Ca2NiMoO6 in Fm-3m
functional: LAK
highest spin magnetic moment among all atomic sites: 1.691 Bohr magnetons

CoC2N2S2, sheet, +3% biaxial strain in its plane
functional: DFT-HSE06
highest spin magnetic moment among all atomic sites: 0.865 Bohr magnetons

CoVO2F4 in P3_1
functional: PBE+U
highest spin magnetic moment among all atomic sites: 3.000 Bohr magnetons

murdochite-type Ni6MnO8
functional: HSEsol
remark: not the ground state
highest spin magnetic moment among all atomic sites: 2.668 Bohr magnetons

CdMnTe2 in Cmmm, (100) biaxial strain, ε∥ = +2%, ε⊥ = 0
functional: PBE+rVV10L+U
highest spin magnetic moment among all atomic sites: 4.545 Bohr magnetons

CuAgCr2Ti2S8 in Imm2
functional: DFT-PBEsol
highest spin magnetic moment among all atomic sites: 2.705 Bohr magnetons

Mg2CoVO6 in P21/m
functional: DFT-r2SCAN
highest spin magnetic moment among all atomic sites: 0.000 Bohr magnetons

LuCr4Mn3O12 in Im-3
functional: DFT-r2SCAN
highest spin magnetic moment among all atomic sites: 3.880 Bohr magnetons